{"compound": "TmCuB5O10", "space_group": "Ibam", "method": "r2SCAN+U", "mean Bader basin volume V_Bader of Tm [Å^3]": 11.8, "mean Bader basin volume V_Bader of Cu [Å^3]": 9.3, "mean Bader basin volume V_Bader of B [Å^3]": 1.4, "mean Bader basin volume V_Bader of O [Å^3]": 13.6}
{"compound": "Gd2NF3", "space_group": "C2/m", "method": "r²SCAN", "ΔEf [eV atom⁻¹]": -3.54}
{"compound": "Zn2AuAg2Cu2", "space_group": "C2/m", "method": "r²SCAN", "shear modulus μ [GPa]": 33.6, "Young's modulus of elasticity [GPa]": 92.4, "Poisson's ratio ν": 0.38, "density [g/cm3]": 10.8, "hydrostatic bulk modulus [GPa]": 123, "universal anisotropy factor AU": 2.2}
{"compound": "Ho(C2O4)F·4H2O", "space_group": "C2/c", "method": "r2SCAN+rVV10", "hole eff. mass (11° from c) [m0]": 5.9, "mh at 11° to the (100) plane normal [m0]": 24}